In-substituted rutile TiO$_2$ (16-f.u. supercell, 2 In_Ti, 1 oxygen vacancy), most stable configuration found, fully relaxed cell, P1 symmetry by r²SCAN+rVV10 (remark: not checked against measurements; the rutile cell can't hold a distortion that may lower it) => effective coordination number of In 6, largest displacement of In from its ideal site 0.14 Å, largest displacement of O from its ideal site 0.28 Å